According to r²SCAN, Ti2MoSi (Ama2) has a volumetric mass density of 6.08 g/cm^3, an energy above the convex hull of competing phases of 94 meV/atom, a crystal binding energy relative to isolated atoms of 5.40 eV/atom and a density of states at the Fermi energy of 0.96 per eV per atom.